Simulation summary

Formula, Symmetry, Functional, Maximum polar-mode LO frequency ω_LO [cm-1]
brannerite-type copper metavanadate, "C2/m, monoclinic", r2SCAN and HSE06, 989
niobium oxytrichloride, "P-421m, tetragonal", r2SCAN and r2SCAN+rVV10, 869
H-type lanthanum disilicate, -, DFT (r2SCAN), 1054
gamma-zinc orthophosphate, -, DFT (r2SCAN), 1167
FeCrO3, R-3, r2SCAN+U and HSE06, 702
BaSb2B4O12, "C2/c, monoclinic", DFT (r2SCAN), 1463
CsMnCl3·2H2O, "Pcca, orthorhombic", r2SCAN+U and HSE06, 3558
Ca2MgAs2, "Cmc21, orthorhombic", r2SCAN and r2SCAN+rVV10, 334
CsGdS2, "P63/mmc, hexagonal", r2SCAN+rVV10 and HSE06, 288
ZrCuSiAs-type LaZnAsO, -, DFT (r2SCAN), 531
Mg6HfO8, "Fm-3m, cubic", DFT (r2SCAN), 698
chromium nitride, "P63/mmc, hexagonal", r2SCAN and PBEsol+U, 653
La3AgSiSe7, "P63, hexagonal", DFT (r2SCAN), 447
ordered SrW0.5Mo0.5O3, "P21/c, monoclinic", r2SCAN+U and HSE06, 739
CaMnTeO6, P-31c, r2SCAN+U and HSE06, 739
BiInO3, R3c, DFT (r2SCAN), 584
TiGe2O6, "C2/c, monoclinic", DFT (r2SCAN), 995
nickel orthotitanate, "Fd-3m, cubic", PBEsol+U, 778
La2MgO4, "Cmce, orthorhombic", DFT (r2SCAN), 703
cesium diuranate, "C2/m, monoclinic", DFT (r2SCAN), 874
BiGeF5, "P1, triclinic", DFT (r2SCAN), 576
LaWO4Cl, Pnma, DFT (r2SCAN), 985
Hg3BeTe4, P-43m, r2SCAN and r2SCAN+rVV10, 404
Zr2Ni2AlSb, "I-42d, tetragonal", DFT (r2SCAN), 312
cesium thiocyanate, "Pnma, orthorhombic", r2SCAN and r2SCAN+rVV10, 2112
SrIr2O6, "P-31m, trigonal", r2SCAN and PBEsol+U, 601
Ga2Al2Sb2O9, "Pbam, orthorhombic", DFT (r2SCAN), 905
Ag2ZnF8, P21/c, DFT (r2SCAN), 625
Ba2YFeO6, "Fm-3m, cubic", r2SCAN+U and HSE06, 667
cesium tetrachlorozincate, "Pnma, orthorhombic", r2SCAN and r2SCAN+rVV10, 314
zinc-blende magnesium selenide, "F-43m, cubic", r2SCAN and r2SCAN+rVV10, 345
Ba2YOsO6, Fm-3m, r2SCAN and HSE06, 724